First-principles data

Crystal, Space group, Case, Theory, Remark, ε(0)
ordered Mg0.5Cd0.5Te, Pmn2_1, -, PBEsol, -, 9
La2LuAlO6, P21/c, -, r2SCAN, -, 26
Ga2SiSe, I-42d, -, PBEsol, doubtful, 16
KGaSnS4, I-4, (001) in-plane biaxial strain of -1.5%, r2SCAN, -, 7
orthorhombic AgCNS, Pnnm, -2% biaxial strain in the (001) plane, r2SCAN, -, 8
ordered In0.2Al0.8Sb, I-4, -, PBEsol, doubtful, 14
Cd2Zn3S3Se2, R3m, -, PBEsol, doubtful, 10
CaSnF6, P312, at 8 gigapascals, LDA, -, 9
SrHfV2O8, C2/m, +0.75% axial strain in the [001] direction, PBEsol, -, 14
BeZn3SeTeS2, Pmm2, -, r2SCAN, -, 9
PbBiVO5, P-1, -0.5% axial strain in the [001] direction, r2SCAN, -, 23
Ba2AuP, Fm-3m, -, SOGGA11, doubtful, 47
NaKSeS, P3m1, -, PBEsol, -, 10
GeZr2C3, P3m1, -, r2SCAN, doubtful, 20
LuZrSbO6, P312, -, r²SCAN+D3(BJ), -, 16
MgCdZn3Se5, R3m, -, r2SCAN, -, 9